First-principles data

## electron-impact cracking of PtCl(CO)₂ gas to Pt(CO)₂⁺ + Cl + 2e⁻
B2GP-PLYP-D3(BJ)//ωB97X-D3(BJ) results
remark: not checked against measurements
minimum energy thermochemically required for the reaction at 0 K: 11.10 eV

## gas-phase ion-pair formation e⁻ + SiCl2(NMe3) → SiCl2⁻ + NMe3⁺ + e⁻
CCSD(T)//ωB97X-D3(BJ) results
remark: not checked against measurements
minimum energy thermochemically required for the reaction at 0 K: 7.87 eV

## gas-phase ion-pair formation e⁻ + SiBr(NMe2)3 → Si(NMe2)3⁺ + Br⁻ + e⁻
B2GP-PLYP-D3(BJ)//ωB97X-D3(BJ) results
remark: not checked against measurements
minimum energy thermochemically required for the reaction at 0 K: 5.93 eV

## dissociative electron attachment to gas-phase CoCl₂(OH) forming OH⁻ and CoCl₂
r2SCAN-D4//ωB97X-D3(BJ) results
remark: not checked against measurements
minimum energy thermochemically required for the reaction at 0 K: 0.89 eV

## electron-impact cracking of AlH₂ gas to AlH⁺ + H + 2e⁻
CCSD(T)//ωB97X-D3(BJ) results
remark: not checked against measurements
minimum energy thermochemically required for the reaction at 0 K: 10.32 eV

## the gas-phase ion-pair formation e⁻ + CH2FCH2 → C2H3F⁺ + H⁻ + e⁻, parent molecule: 2-fluoroethyl radical
r2SCAN-D4//ωB97X-D3(BJ) results
remark: not checked against measurements
minimum energy thermochemically required for the reaction at 0 K: 10.86 eV

## gas-phase ion-pair formation e⁻ + Ti(C5Me5) → Ti⁺ + C5Me5⁻ + e⁻
ωB97M-V//ωB97X-D3(BJ) results
remark: not checked against measurements; far from the other functionals; a ground state's spin is unsure
minimum energy thermochemically required for the reaction at 0 K: 8.48 eV

## gas-phase dipolar dissociation e⁻ + RhO → Rh⁺ + O⁻ + e⁻
ωB97M-V//ωB97X-D3(BJ) results
remark: not checked against measurements; unsure, as CCSD(T) disagrees; an atom's spin-orbit lowering may be too small
minimum energy thermochemically required for the reaction at 0 K: 9.69 eV